DFT results

Calculations on a Pt atom (in a molecule with no bond to the surface; bonded to 8 C) of intact adsorbed Pt(MeCp)Me3 on bare, unpassivated (110) NiAl (coverage 1.08 per nm²) with r²SCAN ΔSCF on r²SCAN+rVV10 geometries (remark: not checked against measurements; a charge-transfer final state, so the main line may lie higher; less sure for a transition metal in a compound) yield a core-level Pt 4f7/2 binding-energy shift (relative to Pt bonded to 8 C in gaseous Pt(MeCp)Me3, after adding the adsorbate-free surface's work function) of -0.65 eV and a final-state (screening) part of the Pt 4f7/2 shift (relative to Pt bonded to 8 C in gaseous Pt(MeCp)Me3, after adding the adsorbate-free surface's work function) of -1.35 eV.